* rhodium niobium oxide RhNbO4 in P2/c, #13, (010) surface plane, 11.4 Å film: HISS electron affinity 5.25 eV
* sodium palladium selenide Na2PdSe2 in Cmc21, #36, (100) surface plane, 3.7 Å film: DFT (LDA) electron affinity 3.14 eV
* Li2SrAsH in Cmcm, (100) surface, 4.2 Å film: r²SCAN+SOC electron affinity 1.81 eV
* magnesium lead selenide MgPbSe2 in R3m, #160, (11-20) surface plane, 6.0 Å film: DFT (r2SCAN) electron affinity 3.27 eV
* scandium indium nitride Sc2In3N5 in R3m, #160, (11-20) surface plane, 3.5 Å film: r²SCAN+D3(BJ)-ATM+SOC electron affinity 2.93 eV
* YInGaN3 in P21, (001) surface, 10.6 Å film: HSEsol electron affinity 2.02 eV
* cesium lithium cadmium oxide CsLiCdO2 in P-1, #2, (010) surface plane, 16.9 Å film: DFT-PBEsol electron affinity 2.38 eV
* In2GaAl2As5 in C2, (100) surface, 18.5 Å film: hybrid DFT (HSE06) electron affinity 3.33 eV
* ScSbO4 in P21/c, (001) surface, 5.3 Å film: SCAN+rVV10 electron affinity 4.49 eV
* PbSnS2 in C2/m, (010) surface, 8.2 Å film: HISS electron affinity 3.18 eV
* InSbSe3, neutral vacant Se site (Va_Se) (next to 3 In and 3 Sb) in a sheet, 20-atom cell: hybrid DFT (HSE06) electron affinity 4.49 eV
* LaBiO2Se(110) surface in P21/m, #11, 10.3 Å film: TASK electron affinity 2.07 eV
* In4GaNAs4 in I-4, (100) surface, 9.1 Å film: DFT (r2SCAN) electron affinity 4.02 eV
* InAlPAs in Cm, (010) surface, 6.1 Å film: DFT (r2SCAN) electron affinity 4.71 eV
* wurtzite BP in P63mc, (10-10) surface, 11.0 Å film: DFT-PBEsol electron affinity 4.54 eV
* RbScO2, (110) film, about 10 Å thick (on the ordered crystal's own axes): DFT (LDA) electron affinity 1.90 eV
* K2PbSeTe(010) surface in P21/m, #11, 9.0 Å film: PBEsol+D3 electron affinity 2.01 eV
* In4N3As(11-20) surface in P3m1, #156, 7.3 Å film: PBEsol+D3(BJ) electron affinity 4.60 eV
* palladium tin selenide PdSnSe4, neutral antisite Se on the Sn sublattice (Se_Sn) in a sheet, 36-atom cell: rev-vdW-DF2 electron affinity 5.07 eV
* Sr2CuO2Br(11-20) surface in R-3m, #166, 6.0 Å film: r²SCAN+SOC electron affinity 1.51 eV
* Al5PSb4 in R3m, (11-20) surface, 4.3 Å film: HISS electron affinity 3.56 eV
* KLiTlSb in R3m, (11-20) surface, 4.7 Å film: DFT (r2SCAN) electron affinity 2.68 eV
* scandium indium sulfide ScInS2 in R-3m, #166, (11-20) surface plane, 7.4 Å film: DFT (r2SCAN) electron affinity 3.48 eV
* indium gallium aluminum nitride InGa2Al2N5 in I4mm, #107, (110) surface plane, 6.4 Å film: DFT-PBEsol electron affinity 4.25 eV
* InAl3P3As(010) surface in Cm, #8, 9.9 Å film: r²SCAN+D3(BJ)-ATM electron affinity 4.38 eV
* Rb2NaRhBr6 in P-3m1, (10-10) surface, 12.7 Å film: DFT (r2SCAN) electron affinity 3.71 eV
* mercury zinc telluride HgZn2Te3 in I-4m2, #119, (100) surface plane, 8.8 Å film: hybrid DFT (HSE06) electron affinity 3.55 eV
* lithium borocarbide(11-20) surface in P63/mmc, #194, 4.1 Å film: HSE06@PBE electron affinity 3.23 eV
* HgZn2SSe2(010) surface in Imm2, #44, 8.1 Å film: HISS electron affinity 3.94 eV
* strontium copper arsenide SrCuAs in P63/mmc, #194, (11-20) surface plane, 6.3 Å film: DFT-PBEsol electron affinity 3.62 eV
* titanium orthosilicate, (010)-cut slab, about 9 Å thick (on the ordered crystal's own axes): HISS electron affinity 4.89 eV
* Rb2RhF6 in P-3m1, (11-20) surface, 11.8 Å film: DFT (r2SCAN) electron affinity 6.12 eV